antipolar orthorhombic (Pbca) HfO2 with Se on 3.12% of the anion sites, relaxed lattice, Hf32O62Se2 simulation cell / r2SCAN+rVV10 / mean Bader charge of Hf: 2.71 e / mean Bader charge of O: -1.36 e / mean Bader charge of Se: -1.04 e
Hf0.5Zr0.5O2 in space group Pca2₁ (No. 29), in-plane lattice fixed to the polar phase's (011) plane at -1% biaxial strain, most stable orientation of this phase, one Hf16Zr16O64 special quasirandom structure / r2SCAN+rVV10 / mean Bader charge of Hf: 2.73 e / mean Bader charge of Zr: 2.69 e / mean Bader charge of O: -1.35 e